With BEEF-vdW, we obtain for Ti3Pd2NiGa2Al in Amm2 a density of states within about 0.2 eV of the Fermi level of 0.699 states/eV per atom.

Calculations on Pt3Ni4Sn in C2/m with PET-OMat-S (machine-learned potential) yield a bulk modulus of 191 GPa.